1. Bi2CsNa5 [P3m1, #156], Na_{Bi}^× center (11-fold site), 32-atom cell: HSE06 net spin moment of the cell 0.000 μB, largest spin moment on one atom 0.001 μB
2. BGa7Ta2W4 [C2, #5]: r2SCAN density of states within about 0.4 eV of the Fermi level 0.443 states/eV per atom
3. C4Nb2SiTi [P3m1, #156], V_{Nb}^× center (site 1 of 2), 32-atom cell: PBEsol density of states within about 0.4 eV of the Fermi level 0.276 states/eV per atom
4. AlRu4Ti5 (101) surface [P4/mmm, #123], 12.0 Å film: PBEsol density of states within about 0.2 eV of the Fermi level 0.610 states/eV per atom
5. CMn2SiZr [Cmcm, #63]: PBEsol+DMFT largest lasting moment of a d shell in the paramagnet 0.737 μB, largest instantaneous moment of a d shell 2.016 μB
6. Al5Ni2Ti [I4/mmm, #139], He_{i}^× center, 32-atom cell: r2SCAN density of states within about 0.4 eV of the Fermi level 0.331 states/eV per atom
7. YScCu2 [P4/mmm]: PET-OMat-S (machine-learned potential) shear modulus (Hill average) 33.49 GPa, Young's modulus (Hill average) 87.74 GPa, elastic constant C11 108.4 GPa, elastic constant C12 59.16 GPa, elastic constant C13 59.44 GPa, elastic constant C33 120.7 GPa
8. h-BN [P63/mmc], sheet, 5 layers: r2SCAN+rVV10 mean distance to the nearest neighbour 1.445 Å, height between the outermost atoms 13.10 Å, mean spacing of the layers 3.275 Å
9. In8S2SeTe [Cm, #8]: MS-B86bl theoretical band gap 0.0 eV
10. Cu4La3Ru2 [C2/m, #12]: MACE-MPA-0 (machine-learned potential) volume 21 Å³ per atom
11. BaMg2Ge2 [I4/mmm], (100) surface, 6.9 Å film: HSE03+SOC density of states within about 0.2 eV of the Fermi level 0.456 states/eV per atom
12. C3Hf3NZr [Cm, #8], O_{N} center (next to 3 Hf and 3 Zr), 1 in 6: PBEsol (remark: doubtful: it relaxed to a cell whose proportions differ from the given one's by over 8%) density of states within about 0.4 eV of the Fermi level 0.186 states/eV per atom
13. Co3Si (101) surface [I4/mcm, #140], 6.0 Å film: HSEsol density of states within about 0.2 eV of the Fermi level 0.284 states/eV per atom, spin polarisation near the Fermi level 23.54 %, largest spin moment on one atom 2.094 μB
14. CuY3Zn2 (110) surface [P4/mmm, #123], 9.8 Å film: r2SCAN surface energy 1.1 J/m²
15. Mo3Se2Te6Ti [P3m1, #156], V_{Se}^× center (next to 3 Ti), 36-atom cell: MGGAC (remark: doubtful: a reported test of magnetic order or of stability may not show what is said of it) density of states within about 0.4 eV of the Fermi level 0.169 states/eV per atom
16. CoFe2Ni (110) surface [Pmmm, #47], 4.0 Å film: r2SCAN work function 4.9 eV